compound & space group & case & theory & workfunction [eV] \\
\hline
MoReS4 & C2/m & sheet, 1 layer & r²SCAN+rVV10 & 4.7 \\
orthorhombic titanium niobium oxide (TiNbO4) & No. 44 & (1 0 0) surface plane, thickness t = 7.8 Å & DFT-LDA & 3.7 \\
orthorhombic ordered MoAs0.5P0.5 & No. 26 & (0 1 0) surface plane, thickness t = 12.8 Å & DFT-LDA & 3.8 \\
tetragonal hafnium titanium nitride (HfTi2N3) & No. 139 & (1 1 0) surface plane, thickness t = 6.5 Å & r²SCAN+rVV10 & 2.5 \\